{"compound": "BiSnCu2Au2", "space_group": "No. 107", "method": "HSE06", "density of states within about 0.2 eV of the Fermi level [states/eV per atom]": 0.261}
{"compound": "AgYSSe", "space_group": "No. 35", "system": "Vac_Y^{0} (next to 4 S and 2 Se), 32-atom cell, μi = μi(pure element)", "method": "PET-OMAD-S+D3(BJ) (machine-learned potential)", "formation energy [eV]": 7.68}
{"compound": "InAg4Sc5", "space_group": "No. 123", "method": "r²SCAN", "density of states within about 0.2 eV of the Fermi level [states/eV per atom]": 0.724}
{"compound": "Rb2GeAs2", "space_group": "No. 72", "method": "HSE06", "computed widest gap near the Fermi level [eV]": 1.547, "computed gap between filled and empty levels [eV]": 1.547}
{"compound": "SnHgRb2Te4", "space_group": "No. 121", "system": "Ca_Rb, 1 in every 8 substituted", "method": "HSE06", "remark": "doubtful", "substitution energy [eV]": 0.00}
{"compound": "TaB2", "space_group": "I41/amd", "system": "(110) surface, 11.2 Å film", "method": "N12", "density of states within about 0.2 eV of the Fermi level [states/eV per atom]": 0.269}
{"compound": "YHfSb", "system": "(100) film, about 8 Å thick (on the ordered crystal's own axes)", "method": "PBEsol", "work function [eV]": 3.75}
{"compound": "SnPt2SSe5", "space_group": "P3m1", "system": "neutral Se-on-Pt antisite (next to 6 Se), 36-atom cell, from the pure elements", "method": "SCAN+rVV10", "remark": "doubtful: it includes the strain energy of another functional's geometry", "formation energy [eV]": 2.26}
{"compound": "Pd5YMg2", "space_group": "No. 139", "system": "Vac_Pd^{0} (next to 4 Mg, 6 Pd and 2 Y), 32-atom cell, μi = μi(pure element)", "method": "PET-OMat-S (machine-learned potential)", "formation energy [eV]": 1.65}
{"compound": "SnGeSe2", "space_group": "No. 11", "system": "2D sheet, 2L", "method": "optB86b-vdW", "electron affinity [eV]": 3.72}
{"compound": "IrTi3(010)", "space_group": "No. 71", "system": "film thickness 6.6 Å", "method": "LDA", "computed band gap [eV]": 0.00, "measured": "bulk IrTi3 (A15, Pm-3n): band gap 0 eV (a metal, no gap)"}
{"compound": "Mg3Hf2TiN6", "space_group": "C2/m", "system": "(100) surface, 19.8 Å film", "method": "TASK", "electron affinity [eV]": 1.91}
{"compound": "RbNiInCl6", "space_group": "P312", "system": "neutral In interstitial, 27-atom cell, from the pure elements", "method": "r²SCAN", "formation energy [eV]": 1.05}
{"compound": "Cu2Yb", "space_group": "No. 194", "system": "Pd_Cu (site 1 of 2), 1 in every 24 substituted", "method": "PBEsol", "substitution energy [eV]": -1.02}
{"compound": "Pt2NiCuAl6", "space_group": "P3m1", "system": "neutral Pt interstitial, 30-atom cell", "method": "r²SCAN", "largest shift of a host atom [Å]": 2.842}
{"compound": "AlCuF6", "space_group": "No. 148", "method": "r2SCAN+D3(BJ)", "largest spin moment on one atom [μB]": 1.205}
{"compound": "Rb2Sb2SSe3", "space_group": "No. 1", "method": "mBEEF", "computed widest gap near the Fermi level [eV]": 1.875, "computed gap between filled and empty levels [eV]": 1.875}
{"compound": "Pd3Ag", "space_group": "Pm-3m", "method": "HSE06", "remark": "doubtful", "mean Fermi velocity [10⁵ m/s]": 3.812}
{"compound": "Sc4InGa", "space_group": "Amm2", "method": "HSE06", "volume [Å³/atom]": 21.9}
{"compound": "Zn8Ir4Sr", "space_group": "No. 12", "system": "Ir_Zn^{0} (next to 4 Ir and 6 Zn), calculated in a cell of 26 atoms", "method": "r²SCAN", "density of states within about 0.4 eV of the Fermi level [states/eV per atom]": 0.434}
{"compound": "Hf2ZrIrN", "space_group": "Cmcm", "method": "GAM", "remark": "doubtful: it includes the strain energy of another functional's geometry", "formation energy [eV/atom]": -0.77}
{"compound": "In2Se", "space_group": "No. 164", "method": "HSE06", "computed band gap [eV]": 0.00}
{"compound": "AlB2-type TiB2", "space_group": "P6/mmm", "system": "Zn substituting for Ti, 1 in 8", "method": "MACE-MPA-0 (machine-learned potential)", "substitution energy [eV]": 5.06}
{"compound": "RhLiSe2(10-10)", "space_group": "No. 164", "system": "film thickness 6.5 Å", "method": "HSE06", "remark": "doubtful: it includes the strain energy of another functional's geometry", "surface energy [J/m2]": 0.81}
{"compound": "ZrHf3N4", "space_group": "No. 194", "method": "OFR2", "remark": "doubtful: it includes the strain energy of another functional's geometry", "formation energy [eV/atom]": -2.00}
{"compound": "ZrGeO4", "space_group": "No. 88", "system": "Ag_Ge, 1 in every 4 substituted", "method": "r²SCAN", "substitution energy [eV]": 7.74}
{"compound": "Zn3BPO7", "space_group": "Cm", "system": "S substituting for O (site 1 of 9), 1 in 28", "method": "PBEsol", "substitution energy [eV]": 2.96}
{"compound": "Al4RhGe(110)", "space_group": "No. 141", "system": "film thickness 8.4 Å", "method": "LDA", "work function [eV]": 4.51}
{"compound": "GaNi2CoY4", "space_group": "No. 25", "method": "PET-OMat-S (machine-learned potential)", "bulk modulus [GPa]": 71}
{"compound": "NbLa2NaO6", "space_group": "No. 146", "system": "Nb_La^{0} (site 2 of 2), calculated in a cell of 30 atoms", "method": "LDA", "computed widest gap near the Fermi level [eV]": 1.995, "computed gap between filled and empty levels [eV]": 0.664}
{"compound": "SnPbSe2", "space_group": "No. 65", "method": "r²SCAN", "volume [Å³/atom]": 28.4}
{"compound": "PbSnSTe", "space_group": "P21/m", "system": "(010) surface, 6.5 Å film", "method": "LDA", "computed smallest direct gap [eV]": 0.813}